Simulation summary

PBEsol on HSE06+D3(BJ) geometries gives an O dangling bond (backed by two Al) with F in place of the O (charge 0; 2.0 Å into the amorphous Al2O3 from the interface; nearest its centre are F at 0.0 Å, Al at 1.8 Å and Al at 2.0 Å) in a stack of a-Al<sub>2</sub>O<sub>3</sub>/ML-MoS<sub>2</sub> (remark: atoms' shifts narrowly missed their lab check; one small model of the interface) an initial-state Al 2p BE with the defect minus that without it, for one atom 1.8 Å from the defect center of 0.21 eV, an initial-state Al 2p BE with the defect minus that without it, for one atom 2.0 Å from the defect center of 0.21 eV, a defect-induced initial-state O 1s binding-energy shift for one atom 2.6 Å from the defect center (lower-valued of 2 site types at that distance) of 0.05 eV, a defect-induced O 1s XPS binding energy shift in the initial-state approximation for the one atom of the higher-valued of 2 types located 2.6 Å from the center of the defect of 0.13 eV, an initial-state O 1s BE with the defect minus that without it, for one atom 2.7 Å from the defect center of 0.07 eV and an initial-state O 1s BE with the defect minus that without it, for one atom 2.8 Å from the defect center of 0.05 eV.